Task: estimate the WC result for K2PbZrTe4 (P2/m, #10).
Answer: theoretical band gap 0.28 eV

Q: What does HSE12s give for Ti3Co (P63/mmc, #194) (remark: doubtful: it relaxed to a cell whose proportions differ from the given one's by over 8%)?
A: The theoretical band gap is 0.00 eV.
Experiment gives Ti3Co (phase not stated) a band gap of 0 eV (a metal, no gap).

Q: What does HSE give for Mg2Ge2PBi3 (C2, #5) (+4.5% [001]/[010] shear strain)?
A: The theoretical band gap is 0.18 eV.

Task: estimate the GW (G0W0 from HSE06) result for KLiMgTe2 (I-4m2).
Answer: theoretical band gap 3.86 eV

Q: What does HSE give for WHfTiO6 (P1, #1)?
A: The theoretical band gap is 1.44 eV.

Q: What does TASK give for NaRbTa2S4 (P-3m1)?
A: The theoretical band gap is 1.31 eV.

Task: estimate the HSE result for Cs2SrCdBr6 (Fm-3m, #225).
Answer: theoretical band gap 4.26 eV

Q: What does RS-DDH give for AuBS2 (I-42d)?
A: The theoretical band gap is 2.24 eV.

Task: estimate the RS-DDH result for Mg2Zn6S5Se3 (P3m1) (on the lattice of Cd2Zn6S5Se3).
Answer: theoretical band gap 3.00 eV

Task: estimate the HSE result for Y2Cu6B (Fm-3m, #225).
Answer: theoretical band gap 0.00 eV

Q: What does HSE give for α-TiPt (biaxial ε∥ = +1%, (001) plane)?
A: The theoretical band gap is 0.00 eV.

Task: estimate the evGW0@PBEsol result for orthorhombic LaYO3.
Answer: theoretical band gap 7.97 eV

Task: estimate the PBEsol+DMFT result for L12 Ni3Fe (Pm-3m, #221) ((001) in-plane biaxial strain of +2.4%, no out-of-plane cell relaxation).
Answer: theoretical band gap 0.00 eV

Q: What does r²SCAN give for MnPd2In (Fm-3m) (+0.75% biaxial strain in the (001) plane)?
A: The theoretical band gap is 0.00 eV.

Task: estimate the GGA-PBEsol result for CsRbLa2O4 (P-6m2, #187).
Answer: theoretical band gap 3.01 eV

Task: estimate the DD-r2SCANH result for cinnabar (HgS) (P3221) (+1.5% uniaxial strain along [0001]).
Answer: theoretical band gap 2.35 eV
Experimentally, unstrained HgS (α (cinnabar, hexagonal), P3121) has a band gap of 2.0 eV.